Calculated properties

rutile-type manganous fluoride; r²SCAN; G: 29 GPa; Young modulus: 79 GPa; vs measured: shear modulus = 29.99 GPa (rutile, 293 K, Hill average of single-crystal constants, pulse ultrasonic)
PbY2ZrO6 [R3, No. 146]; r²SCAN; G: 58 GPa; Young modulus: 152 GPa
Mn12RuSn3 [Im-3m, No. 229]; r²SCAN; G: 61 GPa; Young modulus: 148 GPa
Sc3Co3RuPd2In3 [Imm2]; r²SCAN; G: 62 GPa; Young modulus: 160 GPa